PbPaF7 (space group P21/m); r2SCAN meta-GGA; magnetic moment per atom: 0.0 μB/atom
Na3SmBr6 (space group R-3); r2SCAN+rVV10; atomic volume: 31 Å³ per atom
Ir2GeSi(110) (space group Pmc21); learned potential, on a structure that it relaxed and DFT didn't; ΔE_ads of C* (MLFF energy, MLFF-optimised geometry): 3.23 eV; CH3 adsorption energy from relaxation with a machine-learned potential: -0.10 eV; MLP-predicted Ead of C minus that of CH3 on the MLP-relaxed structure: 3.33 eV
ZnTe, doped with 10^20.7 cm⁻³ Li, grown at 1000 °C with anion share 1; HSE (33% exact exchange) defect energies in mass action; log10 of the hole concentration in cm⁻³: 19.77; compensating charge density (log10 of the value in cm⁻³): 19.76; log10 of the solubility limit in cm⁻³: 20.47; thermodynamic supersaturation: 0.0362 eV
Hg2GaTaO6 (space group R-3); r2SCAN+rVV10; calculated Eg: 1.6 eV
PaOs3B(110) (space group Pm-3m); r2SCAN meta-GGA; workfunction: 4.5 eV
KCu2MnO6 (space group R-3); r2SCAN+U; maximum local magnetic moment: 2.64 μB; saturation magnetisation μ_0M_s: 0.00 T; modulus of the electron spin polarization P(EF): 100 %; energy advantage of parallel spin alignment over the best alternative arrangement: -58.6 meV per magnetic atom
TbRuSi(001) (space group P4/nmm); RPBE (remark: on (001), nearest to Si); activation barrier Ea for dissociating gaseous N2 on the surface, calculated with the RPBE functional: 0.64 eV; dissociation barrier of adsorbed N2 (RPBE): 0.95 eV; N2 dissociation TS energy (RPBE): 0.64 eV; dissociative chemisorption energy of N2 with fragments on neighbouring sites at the RPBE level: -0.78 eV
Mo5SiSb2 (space group I4/mcm), (211) surface; r2SCAN meta-GGA; workfunction: 4.3 eV
L10 NiZn (space group P4/mmm), (201) surface, no spin; DFT (PBE); surface energy γ: 1.6 J/m²
NbC (B1) at C richness 0.5; VASP (PBEsol); percentage of {100} facets: 97.3 %; average work function Φ_avg: 3.81 eV; work-function spread across facets: 116 meV; average surface stress: 4.50 N/m
CuAcO2 (space group R-3m); r2SCAN+rVV10; magnetic moment per atom: 0.0 μB/atom
Ge3S4F4 (space group P-4); HSE06 hybrid DFT; calculated Eg (direct): 4.05 eV
L12 Pt3Sn (space group Pm-3m); r2SCAN+rVV10; ρ_calc: 18.14 g/cm^3; E_hull (compound itself excluded from the hull): -99 meV per atom; cohesive energy of the solid: 5.87 eV per atom; density of states at the Fermi level: 0.30 per eV per atom
Ag2ZnBr4 (space group Fd-3m); r2SCAN+rVV10, at 300 K with vibrations; vibrationally corrected r²SCAN volume at 300 K: 26.37 Å³ per atom
CdTe-based alloy (ZnTe fraction: 25%, dopant: Li, doping level: 10^20.6/cm³, growth temp.: 1000 °C, anion share: 1); HSE (33% exact exchange) defect energies in mass action; log10 of the hole concentration in cm⁻³: 19.39; compensating charge density (log10 of the value in cm⁻³): 19.95; log10 of the solubility limit in cm⁻³: 21.03; thermodynamic supersaturation: -0.0690 eV